{"compound": "wurtzite BeO", "space_group": "P6_3mc, #186", "system": "temperature: 300, bands: hse06, carriers: holes, doping: 19", "method": "perturbation theory (r²SCAN)", "electronic permittivity, as AMSET was given it": 2.9}